Crystal & Space group & Case & Functional & Remark & Result \\
\hline
Pd2ZnIn2 & P4/mbm & (100) surface, 6.9 Å film & r2SCAN & doubtful & density of states N(E) averaged over approximately EF ± 0.2 eV 0.440 states/eV per atom \\
Ba₃Pd₃Cu & C2/m & (001) surface, slab thickness = 14.9 Å & rMS-RPBEl & - & density of states N(E) averaged over approximately EF ± 0.2 eV 0.317 states/eV per atom \\
MgY₂S₃ & P3̄m1 & V_S× defect (next to 6 Y), simulation box of 24 atoms & HSE06 & - & density of states N(E) averaged over approximately EF ± 0.4 eV 0.277 states/eV per atom \\
CaMg2Cu2 & C2/m & neutral B interstitial, 45-atom cell, from the pure elements & HSE06 & doubtful: it includes the strain energy of another functional's geometry & ΔEf 1.6 eV \\